With PBEsol+SOC, we obtain for tetragonal Pr$_{2}$Fe$_{2}$O$_{3}$Se$_{2}$ in I4/mmm (biaxial ε$_{∥}$ = +1.5%, (001) plane) a magnetic moment of 1.18 Bohr magnetons per atom. With r2SCAN, we obtain for tetragonal Ag$_{3}$BiSe$_{4}$ in I$\bar{4}$2m (biaxial ε$_{∥}$ = -2.4%, (001) plane) a volume of 28.0 Å3/atom. With LDA, we obtain for tetragonal KNa$_{2}$VSe$_{4}$ in I$\bar{4}$2m an electron band mass of 0.86 m_e. With PET-OMat-S (machine-learned potential), we obtain for rhombohedral TiNb$_{5}$B$_{3}$ in R3 a bulk modulus B of 167 GPa. With PBEsol, we obtain for monoclinic SrCaPd$_{2}$Sn$_{4}$Si$_{2}$ in C2 (fixed SrCaPd$_{2}$Ga$_{4}$Si$_{2}$ cell) a DOS within ~0.2 eV of E$_{F}$ of 0.419 states/eV per atom. With r2SCAN, we obtain for HfTa3Nb4 in P4/mmm a volume of 18.5 Å3/atom. With PBEsol, we obtain for Mn2Co3Ni5 in P4/mmm (on the lattice of Mn2Pt3Ni5) a DOS within ~0.2 eV of E$_{F}$ of 1.241 states/eV per atom, a near-E$_{F}$ spin polarization of -71.57 % and a highest spin magnetic moment among all atomic sites of 3.534 Bohr magnetons. With r2SCAN, we obtain for rhombohedral Cu$_{2}$Cr$_{3}$SbSe$_{8}$ in R$\bar{3}$m (collinear up-up-down state) a magnetic moment of 0.20 Bohr magnetons per atom.